Calculated properties

We ran PBE+D3(BJ) on monoclinic TiPtS2Se2 (Pm) and found that its average Ti-site bond length (6 nearest neighbors) is 2.494 angstrom.